rhombohedral BaMg3C4O12 (space group R32, #155), Nd-on-Ba substitution (NdBa) | r2SCAN with HSE06 band edges (remark: further charges may be stable; 4f levels left out) | transition level ε(+/−) measured from the VBM: 5.09 eV | transition level ε(+/−) measured down from the CBM: 1.72 eV | transition level ε(−/2−) measured from the VBM: 5.89 eV | transition level ε(−/2−) measured down from the CBM: 0.92 eV | transition level ε(2−/3−) measured from the VBM: 6.25 eV | transition level ε(2−/3−) measured down from the CBM: 0.56 eV
LaGaIrO6 (space group P-31c) | r2SCAN meta-GGA | total magnetic moment per atom: 0.0 μB/atom
trigonal BiB2O4F (space group P32, #145), Pb-on-Bi substitution (PbBi), growth conditions giving the lowest defect formation energy | r2SCAN with HSE06 band edges | E_form (EF at midgap): 0.04 eV
berlinite (aluminum phosphate) (space group P3121, #152), temperature: 600 K | r2SCAN meta-GGA | κph ∥ a: 2.3 W/m-K | κL along b: 2.3 W/m-K | LTC along the c-axis: 4.5 W/m-K
trigonal Sr5Nb4O15 (strontium niobium oxide) (space group P-3c1, #165), electrons | r2SCAN+SOC | S (600 K, doping 1e+18 cm⁻³): -746 μV/K | S (600 K, doping 1e+19 cm⁻³): -548 μV/K | S (600 K, doping 1e+20 cm⁻³): -355 μV/K | S (600 K, doping 1e+21 cm⁻³): -181 μV/K
orthorhombic lithium tantalate (LiTaO3) (space group Pnma, #62), missing Ta atom (VTa), growth conditions giving the lowest defect formation energy | r2SCAN with HSE06 band edges | E_form (EF at midgap): 4.45 eV
triclinic NiCO5 (space group P1, #1) | r2SCAN+U+rVV10 | formation energy from the elements: -0.9 eV per atom
amorphous Al0.9Y0.1O0.91N0.39–4H-SiC interface | r2SCAN meta-GGA (remark: a learned potential made the glass) | insulator density: 3.311 g/cm³ | ε∞ of the gate dielectric: 3.376
triclinic MnP2S8 (space group P-1, #2) | r2SCAN+rVV10 shifted to the HSE06 gap | calculated absorption onset energy minus bandgap: 0.04 eV | energy at which direct absorption first reaches 10 per micrometre: 1.82 eV | direct optical absorption coefficient α at λ = 589 nm: 18 per μm | theoretical maximum power conversion efficiency of a 0.5 μm thick solar cell from direct absorption: 31.5 %
orthorhombic Ni-Pt-Cu compound Ni6Pt5Cu (space group Immm, #71) | r2SCAN+SOC | orbital magnetic moment of copper with spins along the b axis: -0.009 μB
BiTeCl/InSe van der Waals heterostructure | HSE06 with a spin-orbit shift | calculated band gap of InSe: 2.388 eV | calculated band gap of BiTeCl: 1.337 eV
cubic tungsten dinitride (WN2) (space group Fd-3m, #227), N-on-W antisite defect (NW) | r2SCAN with HSE06 band edges (remark: further charges may be stable; From another starting structure this defect rearranged the whole cell, so a lower form exists, its energies are upper limits, and its levels may be wrong) | transition level ε(3+/2+) measured from the VBM: 1.18 eV | transition level ε(3+/2+) measured down from the CBM: 0.19 eV